Computed values

[DFT (r2SCAN)] orthorhombic Ca3MgSn in Cmcm: bare Drude plasma energy = 2.87 eV, lowest unscreened intraband plasma energy over electric-field directions = 1.93 eV, lowest-energy plasmon = 10.99 eV, localized surface plasmon resonance quality factor −ε1/ε2 at 633 nm = 0.19, solar absorptance αs (opaque) = 46 %, T_vis of a 10 nm film = 29 %
[DFT (r2SCAN)] tetragonal La2Cu4Zn3In in P-4m2: bare Drude plasma energy = 4.07 eV, lowest unscreened intraband plasma energy over electric-field directions = 3.41 eV, lowest-energy plasmon = 11.96 eV, localized surface plasmon resonance quality factor −ε1/ε2 at 633 nm = 0.72, solar absorptance αs (opaque) = 32 %, T_vis of a 10 nm film = 32 %